Simulation summary

r²SCAN gives interstitial O near the interface of amorphous SiO2 on amorphous InGaZnO4 (5.1 Å into the amorphous InGaZnO4 from interface 1, bonded to 1 O at charge +2, bonded to 1 Ga + 1 In + 1 Zn at charge 0) (remark: one site in one model; a metastable level in HSE06; the glass itself may hold the carrier; includes a wider rearrangement of the stack; not converged with the cell's size; its depth differs with its charge; the same calculation in HSE06 missed its lab check) a +2/+1 CTL referenced to the VBM of amorphous InGaZnO4 of 0.93 eV. HISS predicts that substitutional carbon (C_O) with additional hydrogen near the a-Al2O3/a-InGaZnO4 heterointerface (at a depth of 3.5 Å in amorphous InGaZnO4 from interface 2) (remark: one site in one model; a metastable level in HSE06; the glass itself may hold the carrier; includes a wider rearrangement of the stack; an unsure charge correction; the same calculation in HSE06 missed its lab check) has a +3/+2 CTL referenced to the VBM of amorphous InGaZnO4 of 3.41 eV and a +2/+1 CTL referenced to the VBM of amorphous InGaZnO4 of 2.67 eV.